First-principles data

## amorphous InGaZnO_x (In/Ga/Zn molar ratio 3/1/2), Ga atom (bonded to 4 O at 1.83 to 1.89 Å), sample 6, generated by quenching, no defect introduced
LAK on r2SCAN geometries results
remark: such values missed their lab check; a learned potential made the glass
⁷¹Ga quadrupolar coupling constant C_Q: 18.2 MHz

## zinc-blende SiGe, vacancy–H defect pair (Va_Si–H_i), an ordered alloy, charge -1, spin 1, about C3v symmetry, nucleus: Ge with 3 Si at 2.40 to 2.43 Å and 1 H at 2.74 Å, with the most spin, mean of 3 alike
DD-PBE0 on HSE06 geometries results
Voronoi spin population of the atom: 0.263 electrons

## BF3 on trimethylsilylated α-cristobalite SiO2(101) (2.4 OSiMe3 and 2.4 OH per nm²), molecular adsorption, coverage 0.61 nm⁻²
r2SCAN+rVV10 results
remark: distant slab atoms move, so it may depend on the cell's size; one of several forms of this termination
surface deformation energy: 0.29 eV
adsorbate preparation energy: 0.83 eV
E_int between the deformed adsorbate and surface: -1.76 eV
nonlocal dispersion contribution to the adsorption energy: -0.24 eV
ΔZPVE upon adsorption: 0.02 eV
highest harmonic wavenumber of the adsorbate: 1275 cm^-1

## Mo(CH2CHCH2)Cp(CO)2 adsorbed on Mo(110) precovered with 1.7 (Cp) per nm², simulation cell of 1.75 nm² in the surface plane
RPBE//rev-vdW-DF2 results
remark: the same calculation in rev-vdW-DF2 missed its lab check on clean surfaces; an adsorbed state may be short-lived; it may split as it lands
ΔE_ads relative to the clean surface (positive = weaker adsorption): 0.62 eV

## MgO [Fm-3m], P on O's site
hybrid DFT (HSE06) results
nearest-neighbour distance d_NN of P (neighbour: Mg), charge 0: 2.31 Å
P displacement from the ideal lattice site, charge state 0: 0.00 Å

## wurtzite Al0.75Sc0.25N containing 8.33 at.% lanthanum relative to total cations, relaxed lattice parameters and positions (zero stress), one Al32Sc12La4N48 SQS, no configurational averaging
hybrid DFT (HSE06) results
ε_11^S (static, ⊥ c): 10.49
static relative permittivity ε_r along c at constant strain: 14.46

## bare W(110), reaction HfCp2Me2 → Hf(C5H5)2Me* + Me* (HfCp2Me2 = bis(cyclopentadienyl)dimethylhafnium) at a full inhibitor layer of bis(dimethylamino)dimethylsilane (bound by SiMe2(NMe2)2 → SiC4H12N* + C2H6N*; 1.3 per nm²), less one molecule per cell,, 1.48 nm² cell
r2SCAN+rVV10 results
remark: not checked against measurements
ΔE_rxn (separated reactants → adsorbed products): -1.47 eV

## vanadium(III) nitride [P-6m2], W interstitial defect
RPBE on r2SCAN geometries results
remark: not checked against measurements; it pushes an atom of V off its site
solution energy of W relative to bulk W: 10.10 eV

## indium gallium oxide (amorphous, 1 In per 2 Ga), O atom (bonded to 3 Ga; 3.30 Å from the defect) at interstitial H (charge -1; as H on metal; nearest metals Ga at 1.8 Å, In at 1.9 Å, In at 2.7 Å, Ga at 2.9 Å and Ga at 3.4 Å)
DFT (r2SCAN) results
remark: such values missed their lab check; a learned potential made the glass; usually not the lowest form at this charge
¹⁷O quadrupole coupling C_Q (eQV_zz/h): 6.41 MHz
electric field gradient asymmetry parameter: 0.33

## the gas-phase reaction Hf(CH3O)3Cp + HOSiH2OSiH2OH → Hf(OSiH2OSiH2OH)(CH3O)3 + CpH, path: direct proton transfer from the second OH; second reactant: a molecular model of a pair of neighbouring silanols; surface modeled: silica
transition-state theory with Eckart tunneling on ωB97M-V//ωB97X-D3(BJ) results
remark: not checked against measurements
log10(k_∞/cm³ molecule⁻¹ s⁻¹) at 100 °C: -17.1
log10(k_∞/cm³ molecule⁻¹ s⁻¹) at 200 °C: -17.2
log10(k_∞/cm³ molecule⁻¹ s⁻¹) at 300 °C: -17.3
log10(k_∞/cm³ molecule⁻¹ s⁻¹) at 400 °C: -17.3

## strontium-doped ZrO2 in the polar Pca2_1 phase, Sr on 6.25% of cation sites with compensating V_O on 3.12% of O sites, single-domain (111) epitaxial film at -2% in-plane biaxial strain, single Zr30Sr2O62 SQS, 1 ∥ long axis, 3 ∥ polarization defined relative to the fluorite phase
DFT (LDA) results
remark: not checked against measurements; the polar phase is strongly distorted
C11: 374 GPa
C22: 387 GPa
C33: 377 GPa
C23: 141 GPa
C13: 133 GPa
C12: 157 GPa

## hydroxylated wurtzite ZnO(0001) with a bridging OH density of 5.6 × 10¹⁴ cm⁻², Ga atom (in C2H6Ga; bonded to 2 C, and to 2 O of the surface) of the adsorbed product of the step O-H* + GaMe3 → O-GaMe2* + CH4, adsorbed at a surface density of 0.92 × 10¹⁴ per cm²
r2SCAN on r2SCAN+rVV10 geometries results
remark: the slab has an unscreened polarization field; the product may have lower forms
ground-state Bader charge of Ga: 1.51 e
Bader charge on Ga in the core-hole state, including the charge of the hole: 1.83 e
extra electrons in the adsorbate's Bader volumes with the core hole relative to the ground state (overestimate of charge transfer): 0.28

## layered hexagonal phase of GaN containing magnesium at 25% and niobium at 12.5% of the cation sites, constrained to stay flat, relaxed lattice parameters and positions (zero stress), one Ga30Mg12Nb6N48 SQS, no configurational averaging
DFT (LDA) results
remark: not checked against measurements
energy relative to the wurtzite phase: 189.5 meV per formula unit

## gas-phase dissociative ionization e⁻ + InCl2(NHtBu) → InCl2 + NHtBu⁺ (rearranged) + 2 e⁻
PBE0-D3(BJ)//ωB97X-D3(BJ) results
remark: not checked against measurements
0 K thermochemical limit for the reaction: 7.52 eV

## Mo3Ir [Pm-3n]
TASK results
remark: not checked against measurements; the lattice has imaginary phonons at 295 K in one or more functionals
Sharvin conductance per unit area through the (001) plane: 0.760 ×10¹⁵ S/m²
Sharvin conductance per unit area through the (110) plane: 0.838 ×10¹⁵ S/m²
Sharvin conductance per unit area through the (111) plane: 0.889 ×10¹⁵ S/m²
average Sharvin conductance per unit area over all plane orientations: 0.838 ×10¹⁵ S/m²

## CH2-bridged OSG (SiCOH) with CH2 at 25% of the bridging sites (modeled as Si32C16O48H32), reaction Si-O + HBr → Si-Br + H-O of one molecule with one Si-O bond, at one Si–O–Si linkage of 131°, 1.62 Å breaking bond selected for a low-energy final state, target Si bonded to 4 O, leaving O to 2 Si
r2SCAN+rVV10 results
remark: this method missed its lab check on reaction energies; the glass is a bond-switching model
Δ_rG at 25 °C and gas partial pressures of 1 bar each: 0.57 eV
Δ_rG at 400 °C and gas partial pressures of 1 bar each: 1.13 eV
Δ_rG at 900 °C and gas partial pressures of 1 bar each: 1.85 eV

## InGaZnO4 (amorphous, quench rate = 3 K/ps), Zn atom (bonded to 4 O; 2.72 Å from the defect) at an O vacancy holding one H (charge -1; as H on metal; the missing O was bonded to 1 In, 1 Ga and 2 Zn; nearest metals Ga at 1.2 Å, Ga at 1.7 Å, Ga at 2.8 Å, Zn at 3.0 Å and In at 3.3 Å)
LAK on r2SCAN geometries results
remark: such values missed their lab check; a learned potential made the glass; it may ionize in a larger cell; metals trap two of the electrons, and in HSE06 such forms are almost never as stable as charge +1; the sign means little, as η is near 1
⁶⁷Zn quadrupole coupling C_Q (eQV_zz/h): 19.8 MHz

## TiN(001)/a-HfO2/TiN(001) MIM structure with 5.2 added oxygen atoms per nm², N atom (bonded to 6 Ti at 2.08 to 2.32 Å; 2.1 Å into the electrode from the electrode's outer plane) in a stack
LAK ΔSCF on r2SCAN geometries results
remark: atoms' shifts narrowly missed their lab check; one small model of the interface; the stack has a lower, rebuilt form
binding energy of the nitrogen 1s core level from the Fermi energy, calibrated using one experimental line: 396.88 eV
N 1s BE shift vs. the electrode-interior average: -0.36 eV

## antipolar orthorhombic (Pbca) ZrO2 with Ca on 3.12% of the cation sites and compensating vacancies on 1.56% of the O sites, clamped to the polar phase's (111) plane at +2% biaxial strain, in its own lowest orientation, one quasi-random Zr31CaO63 cell
r2SCAN+rVV10 results
remark: not checked against measurements
shortest lattice parameter of the pseudocubic cell: 5.094 Å
b_pc (a_pc ≤ b_pc ≤ c_pc): 5.140 Å
maximum pseudocubic lattice parameter: 5.314 Å

## yttrium- and gallium-doped Pca2_1 Hf0.5Zr0.5O2 with the two dopants on 3.12% and 3.12% of the cation sites respectively and 1.56% of the O sites vacant for charge compensation, fully relaxed, one Hf15Zr15YGaO63 SQS, uniform switching through the tetragonal P4_2/nmc structure
DFT-PBEsol results
remark: not checked against measurements
polarisation switching barrier: 40.2 meV per formula unit
relative energy of the reversed state (initial state = 0, dopants not redistributed): 21.5 meV per formula unit
½ΔP on switching, c-axis component: 48.5 μC/cm²

## a-Si3N4 slab terminated by NH2 (4.3 nm⁻²) and NH (4.3 nm⁻²), reaction N-H* + Ru(tmm)(CO)3 → N-Ru(CO)3(tmm·H)* (Ru(tmm)(CO)3 = tricarbonyl(trimethylenemethane)ruthenium) at a full inhibitor layer of trichloro(propyl)silane (bound by Si(nPr)Cl3 + H* → SiC3H7Cl2* + HCl; 2.6 per nm²), less one molecule per cell,, lateral cell area: 1.16 nm²
ωB97M-V//r2SCAN+rVV10 results
remark: not checked against measurements; from a constrained structure, not a true saddle; its edge-sharing tetrahedra may be unusually reactive; one patch of a glass that a learned potential made; the slab has a lower form; the true top may be higher
saddle-point energy relative to the isolated reactants: 0.99 eV
E_TS − E_IS, with the adsorbed state as initial state (IS): 1.57 eV
transition-state energy difference between the inhibited and uninhibited surfaces (inhibited − uninhibited, each at its best site): 0.44 eV

## Br⁻ formation from gas-phase LiBr by electron attachment with loss of atomic Li
B2GP-PLYP-D3(BJ)//ωB97X-D3(BJ) results
remark: not checked against measurements
0 K thermochemical limit for the reaction: 0.89 eV

## Al(CH3)ClI(ads) → AlClI(ads) + CH3(ads) on Al3Ti(110) with Al termination
rev-vdW-DF2 results
remark: this method missed its lab check
E_TS − E_IS, with the adsorbed reactant as initial state: 0.33 eV
TS energy vs. gas-phase reactant: -1.57 eV

## amorphous InGaZnO_x (In/Ga/Zn molar ratio 2/3/1), O atom (bonded to 2 In and 2 Ga; 2.73 Å from the defect) at interstitial H (charge -1; as H on metal; nearest metals In at 1.8 Å, In at 2.1 Å, Ga at 2.9 Å, In at 3.0 Å and Ga at 3.4 Å)
DFT (r2SCAN) results
remark: not checked against measurements; a learned potential made the glass; usually not the lowest form at this charge; without the cell's charged background, about 0.2 eV higher per unit of positive charge; with the core hole its sign may differ
initial-state ΔBE(O 1s) vs. the O mean in the defect-free film: -0.52 eV
initial-state chemical shift of the O 1s XPS binding energy from the same atom's defect-free value: -0.28 eV

## amorphous In-Ga-Zn oxide (In:Ga:Zn = 1:1:2), 12 O atoms (those within 4 Å of the defect) at an O vacancy holding one H (charge +1; as H on metal; the missing O was bonded to 1 In, 1 Ga and 2 Zn; nearest metals In at 2.0 Å, Zn at 2.3 Å, Zn at 2.4 Å, Ga at 2.7 Å and Zn at 3.5 Å)
DFT (r2SCAN) results
remark: not checked against measurements; a learned potential made the glass; includes a lasting rearrangement of the glass; without the cell's charged background, about 0.2 eV higher per unit of positive charge
initial-state ⟨E_B(defect) − E_B(no defect)⟩ for the O 1s level of the same atoms: -0.03 eV

## amorphous Ta2O5 with 4.7 OH per nm², inhibitor layer of bis(dimethylamino)dimethylsilane (bound by SiMe2(NMe2)2 + H* → SiC4H12N* + C2H7N), 1.27 nm² cell
HSE06-D3(BJ)//r2SCAN+rVV10 results
remark: r2SCAN+rVV10 missed its lab check on layers' densities and losses; one patch of a glass that a learned potential made; the slab has a lower form
saturation uptake per unit area, until sites run out or further molecules gain over 1.0 eV less than the first: 3.1 molecules per nm²

## monoclinic (P21/c) Hf0.5Zr0.5O2 with Ga on 3.12% of the cation sites and Ta on 3.12% of the cation sites, stress-free, one quasi-random Hf15Zr15GaTaO64 cell
r2SCAN+rVV10 results
average clamped static dielectric constant: 18.9
lowest principal static κ at fixed strain: 15.5
intermediate principal static κ at fixed strain: 19.7
ε_max^S (static, largest principal value): 21.4

## C substituting for one Si atom at a depth of 4.2 Å in Si-terminated TaSi2(10-12)
RPBE on rescaled rev-vdW-DF2 geometries results
remark: the same calculation in rev-vdW-DF2 missed its lab check on pure metals
ΔE_f(C_Si) vs. CH4(g) − 2 H2(g) and solid Si: 4.56 eV

## gas-phase reaction CHCCCH → CHCCC + H
r2SCAN+rVV10//PBE0-D3(BJ) results
ΔH_298K of reaction: 522.5 kJ/mol

## gas-phase reaction Rh(hfac)(CO)2 + H2 → RhH(CO)2 + Hhfac, hfac: hexafluoroacetylacetonato
ωB97M(2)//PBE0-D3(BJ) results
remark: not checked against measurements; the saddle lies below the separated products; oxidative addition wasn't searched
enthalpy of activation at 298 K (one step, relative to separated reactants): 113.6 kJ/mol

## gas-phase reaction ZrCl3(OMe) → ZrCl3 + OMe
a collision-limit estimate on PBE0-D3(BJ) results
remark: not checked against measurements
log10(k∞,max/s⁻¹) at 200 °C: -32.9
log10(k∞,max/s⁻¹) at 300 °C: -23.9
log10(k∞,max/s⁻¹) at 400 °C: -17.6

## gold [Fm-3m], unsupported 0.48-nm-thick nanosheet with (111) faces, made, 2-monolayer film, J ∥ [1-21], 300 K
PBEsol on rescaled r2SCAN geometries results
remark: not checked against measurements
ballistic conductance per unit width for a Fermi level shift of -0.2 eV: 5.31 G₀/nm
ballistic conductance per unit width for a Fermi level shift of -0.1 eV: 5.62 G₀/nm
ballistic conductance per unit width for a Fermi level shift of +0.1 eV: 5.79 G₀/nm
ballistic conductance per unit width for a Fermi level shift of +0.2 eV: 5.62 G₀/nm